[DD-PBE0] O-site vacancy in amorphous quaternary In–Sn–Zn–O, In:Sn:Zn = 1:1:1, Fermi level at the conduction band minimum, against ½O2 (remark: a learned potential made the glass; not checked against measurements; some of its traps are shallow in r2SCAN, and may ionise in a larger cell): σ(E_f) over sites, q = 0 = 0.40 eV
[r2SCAN] Cl_O in amorphous Ga-Zn oxide (Ga:Zn = 1:1), Fermi level at the conduction band minimum, against ½Cl2 and ½O2 (remark: a learned potential made the glass; not checked against measurements): σ(E_f) over sites, q = +1 = 0.29 eV
[DD-PBE0] oxygen vacancy (V_O) in amorphous indium germanium oxide with In:Ge = 5:1, Fermi level at the conduction band minimum, against ½O2 (remark: a learned potential made the glass; not checked against measurements; some of its traps are shallow in r2SCAN, and may ionise in a larger cell; at some sites another trap is over 1 eV lower): σ(E_f) over sites, q = 0 = 0.39 eV